At the r2SCAN+rVV10 level, a Cr(110) coating on Al-terminated 211 MAX-type Ti₂AlN(0001) shows a separation work of 3.60 J/m^2, a work of adhesion W_ad (at most 2γ_metal) of 3.60 J/m^2, a contact angle of 81.4 ° and an interfacial distance of 2.20 Å. At the r2SCAN+rVV10 level, a LaRh₂(100)/AlGa₃N₄(010) [wurtzite (11-20)] junction (remark: this method failed a lab check: work of separation) shows an ideal work of separation (W_sep) of 2.47 J/m^2. At the r2SCAN+rVV10 level, Fm-3m ScAs(100) on I4/mmm BaO2(001), fit 2 (remark: this method failed a lab check: work of separation) shows an ideal work of separation (W_sep) of 0.645 J/m^2. According to r2SCAN+rVV10, I-42d ZnGeAs2(100) on Pm-3m BaSnO3(100), fit 2 has an ideal work of separation (W_sep) of 1.43 J/m^2, a shortest distance across the interface of 1.77 Å and an interface dipole potential step ΔV of -0.249 eV. At the r2SCAN+rVV10 level, a LaRu₂(110)/TiN(100) junction shows an ideal work of separation (W_sep) of 2.82 J/m^2, a shortest distance across the interface of 1.99 Å and a Φ(film) − Φ(substrate) of 0.884 eV. At the r2SCAN+rVV10 level, a Mg(0001)/NdHg(110) junction shows an ideal work of separation (W_sep) of 1.45 J/m^2, a shortest distance across the interface of 2.82 Å and a Φ(film) − Φ(substrate) of 0.369 eV. According to r2SCAN+rVV10, Pm-3m BaSnO3(100) on I-42m Cu2CdSiTe4(001) has an ideal work of separation (W_sep) of 0.967 J/m^2, a shortest distance across the interface of 1.87 Å and an interface dipole potential step ΔV of 0.711 eV. According to r2SCAN+rVV10, a TiAl₃(112)/cubic ZnS(110) junction (remark: this method failed a lab check: work of separation) has an ideal work of separation (W_sep) of 1.11 J/m^2.